formula; symmetry; case; functional; remark; E_vac − E_F [eV]
PdPt2Sb2 (11-20) surface; R-3m; 8.0 Å film; DFT (r2SCAN); -; 4.7
Ta2CSeTe; P3m1; nanosheet, 1 layer; DFT (r2SCAN); doubtful; 5.1
Ca2La3Ir2 (110) surface; C2/m; 3.7 Å film; DFT (r2SCAN); -; 2.6
Pt3Ni; Pmmm; (110) surface, 4.4 Å film; HSE12; doubtful; 5.4
CaMgGe (100) surface; Pnma; 18.5 Å film; DFT (LDA); doubtful; 1.6
NbW2S5Te; Cm; nanosheet, 2 layers; mBEEF; doubtful; 5.5
Au2Ag (001) surface; I4/mmm; 12.3 Å film; PBEsol+D3; -; 5.0
Hf2Co2In; -; thin film exposing the (100) face, about 7 Å thick (on the ordered crystal's own axes), with Ni for the outermost Co; DFT (PBEsol); -; 3.9
LaRhIn2 (001) surface; Cmcm; 15.8 Å film; optB88-vdW; -; 4.1
ScAgGa (100) surface; Immm; 4.5 Å film; vdW-DF2; -; 4.1
Mo5Pt4; I4/mmm; (110) surface, 11.8 Å film; optPBE-vdW; -; 4.7
WNi3Zn2 (110) surface; P4/mmm; 3.8 Å film; DFT (PBEsol); -; 4.5
Mg3Y3IrZn2 (10-10) surface; P-62m; 12.3 Å film; r²SCAN+SOC; -; 3.0
HfPdSi2 (010) surface; Pmc2_1; 13.9 Å film; hybrid DFT (HSE06); -; 3.4
Cs2Ga3 (101) surface; I4/mmm; 17.3 Å film; WC; -; 1.5
Ti2MnTe6; -; neutral Ti vacancy (VTi) in a sheet, 27-atom cell; hybrid DFT (HSE06); -; 4.9
Ni2AuCu8 (001) surface; C2/m; 5.5 Å film; DFT (r2SCAN); -; 4.5
Ti3Te4; -; thin film exposing the (110) face, about 7 Å thick; DFT (r2SCAN); -; 4.4
Zr6Ga2Al (10-10) surface; P-62m; 19.5 Å film; r²SCAN+SOC; -; 3.7
Ca8Mg2Rh (001) surface; C2/m; 6.7 Å film; DFT (r2SCAN); -; 3.0
WOF3; Cmcm; nanosheet, 1 layer; rVV10; -; 5.8
Ti4Nb4Rh (110) surface; I4/mmm; 13.6 Å film; r²SCAN+D3(BJ); -; 4.8
ZrAgZn2 (110) surface; Fm-3m; 11.3 Å film; DFT (PBEsol); -; 4.3
Cu4Al (0001) surface; P-3m1; 20.3 Å film; DFT (LDA); doubtful; 5.3